DFT results

## La₄CuIn₃ (P4/mmm, tetragonal)
r²SCAN results
single-crystal elastic constant C11: 65.3 GPa
single-crystal elastic constant C12: 36.5 GPa
single-crystal elastic constant C13: 45.6 GPa
single-crystal elastic constant C33: 64.1 GPa
single-crystal elastic constant C44: 32.6 GPa
single-crystal elastic constant C66: 32.8 GPa

## Ca₂PtBi (P4/mmm, tetragonal)
r2SCAN+rVV10 results
color coordinate L*: 88
a*: -3
b* (CIELAB color): 16
C*: 16